Computed values

Crystal & Space group & System & Functional & Result \\
\hline
LaIrGe & P6$_{3}$/mmc, no. 194 & neutral $\mathrm{Ir_{Ge}}$ center, simulation box of 24 atoms & r²SCAN & average displacement of first-nearest-neighbor atoms away from the defect site 0.045 Å; largest displacement of a host atom 0.045 Å \\
Rh$_{5}$NiS$_{8}$ & I-4m2, no. 119 & neutral $\mathrm{Vac_{S}}$ center (next to 4 Rh), simulation box of 28 atoms & r²SCAN & average displacement of first-nearest-neighbor atoms away from the defect site 0.015 Å; largest displacement of a host atom 0.098 Å \\
Hf$_{3}$FeCo$_{2}$ & P-3m1, no. 164 & neutral $\mathrm{Vac_{Fe}}$ center, simulation box of 36 atoms & r²SCAN & average displacement of first-nearest-neighbor atoms away from the defect site -0.031 Å; largest displacement of a host atom 0.039 Å \\
Mg$_{4}$Pb$_{4}$S$_{7}$Se & C2/m, no. 12 & neutral $\mathrm{Vac_{Pb}}$ center (site 2 of 2), simulation box of 32 atoms & r²SCAN & average displacement of first-nearest-neighbor atoms away from the defect site 0.096 Å; largest displacement of a host atom 0.235 Å \\
Cu$_{4}$TiTe$_{4}$ & I-42m, no. 121 & neutral $\mathrm{Vac_{Ti}}$ center, simulation box of 36 atoms & r²SCAN & average displacement of first-nearest-neighbor atoms away from the defect site -0.034 Å; largest displacement of a host atom 0.148 Å \\
CrGe$_{2}$F$_{6}$ & P-1, no. 2 & neutral $\mathrm{Vac_{Cr}}$ center, simulation box of 36 atoms & r2SCAN+rVV10 & average displacement of first-nearest-neighbor atoms away from the defect site 0.333 Å; largest displacement of a host atom 1.102 Å \\
Rh3Sn & P63/mmc & neutral Rh-on-Sn antisite, 24-atom cell & r²SCAN & average displacement of first-nearest-neighbor atoms away from the defect site -0.045 Å; largest displacement of a host atom 0.065 Å \\
Mg$_{4}$CdZnO$_{6}$ & C2/m, no. 12 & neutral $\mathrm{Vac_{Zn}}$ center, simulation box of 48 atoms & r²SCAN & average displacement of first-nearest-neighbor atoms away from the defect site 0.171 Å; largest displacement of a host atom 0.175 Å \\
Zn$_{6}$Se$_{5}$Te & Cm, no. 8 & neutral $\mathrm{Vac_{Zn}}$ center (site 5 of 6), simulation box of 36 atoms & r²SCAN & average displacement of first-nearest-neighbor atoms away from the defect site -0.061 Å; largest displacement of a host atom 0.119 Å \\
Pt$_{4}$Ni$_{3}$Cu$_{9}$ & Amm2, no. 38 & neutral $\mathrm{Vac_{Ni}}$ center (next to 7 Cu, 1 Ni and 4 Pt), simulation box of 32 atoms & r²SCAN & average displacement of first-nearest-neighbor atoms away from the defect site -0.018 Å; largest displacement of a host atom 0.054 Å \\
V$_{4}$AuCuC$_{2}$ & P-6m2, no. 187 & neutral $\mathrm{Va_{V}}$ center (site 1 of 2), simulation box of 32 atoms & r²SCAN & average displacement of first-nearest-neighbor atoms away from the defect site 0.043 Å; largest displacement of a host atom 0.141 Å \\
AgIn3As2Se2 & P-4m2 & neutral Ag vacancy, 32-atom cell & r²SCAN & average displacement of first-nearest-neighbor atoms away from the defect site -0.163 Å; largest displacement of a host atom 0.163 Å \\
Mo3Ru & Pm-3n & neutral Ru vacancy, 32-atom cell & r²SCAN & average displacement of first-nearest-neighbor atoms away from the defect site -0.057 Å; largest displacement of a host atom 0.058 Å \\
Sr$_{3}$Pt$_{8}$Zn & Cm, no. 8 & neutral $\mathrm{Vac_{Pt}}$ center (site 1 of 4), simulation box of 36 atoms & r²SCAN & average displacement of first-nearest-neighbor atoms away from the defect site 0.118 Å \\
CdHg$_{3}$ZnSe$_{5}$ & Imm2, no. 44 & neutral $\mathrm{Zn_{Hg}}$ center (site 1 of 3), simulation box of 30 atoms & r²SCAN & average displacement of first-nearest-neighbor atoms away from the defect site -0.189 Å; largest displacement of a host atom 0.192 Å \\
CsMg$_{4}$Bi$_{3}$ & P4/mmm, no. 123 & neutral $\mathrm{Vac_{Cs}}$ center, simulation box of 32 atoms & r²SCAN & average displacement of first-nearest-neighbor atoms away from the defect site -0.006 Å; largest displacement of a host atom 0.067 Å \\
WRuCo$_{2}$ & P4/mmm, no. 123 & neutral $\mathrm{Vac_{Co}}$ center, simulation box of 32 atoms & r²SCAN & average displacement of first-nearest-neighbor atoms away from the defect site -0.016 Å; largest displacement of a host atom 0.064 Å \\
Cd$_{2}$HgZnSe$_{4}$ & Amm2, no. 38 & neutral $\mathrm{Vac_{Hg}}$ center, simulation box of 32 atoms & r²SCAN & average displacement of first-nearest-neighbor atoms away from the defect site -0.262 Å; largest displacement of a host atom 0.367 Å \\
cubic K2O6RuSc & No. 225 & neutral Sc_Ru, periodic cell with 40 atoms & r²SCAN & average displacement of first-nearest-neighbor atoms away from the defect site 0.147 Å; largest displacement of a host atom 0.147 Å \\
TiNb$_{4}$TaC$_{6}$ & P1, no. 1 & neutral $\mathrm{Vac_{C}}$ center (next to 4 Nb and 2 Ta), simulation box of 36 atoms & r²SCAN & average displacement of first-nearest-neighbor atoms away from the defect site 0.097 Å; largest displacement of a host atom 0.118 Å \\
FePt2Ga & I4/mmm & neutral Ga-on-Pt antisite, 32-atom cell & r²SCAN & average displacement of first-nearest-neighbor atoms away from the defect site -0.004 Å; largest displacement of a host atom 0.094 Å \\
In2Al2N3As & Pm & neutral Al vacancy (site 3 of 4), 32-atom cell & r²SCAN & average displacement of first-nearest-neighbor atoms away from the defect site 0.115 Å; largest displacement of a host atom 0.764 Å \\
Cd$_{5}$B$_{3}$O$_{9}$Cl & Cm, no. 8 & neutral $\mathrm{Vac_{O}}$ center (site 2 of 5), simulation box of 36 atoms & HSE & average displacement of first-nearest-neighbor atoms away from the defect site -0.126 Å; largest displacement of a host atom 0.907 Å \\
TaMo2Si2C5 & P3m1 & neutral C vacancy (site 2 of 5), 40-atom cell & r²SCAN & average displacement of first-nearest-neighbor atoms away from the defect site -0.023 Å; largest displacement of a host atom 0.427 Å \\